Calculated properties

Formula; Space group; Method; Mixing energy relative to RbSrBi and KSrBi in the P4/nmm structure [meV/atom]
ordered K0.5Rb0.5SrBi; P4mm, #99; r2SCAN+D4; 1.262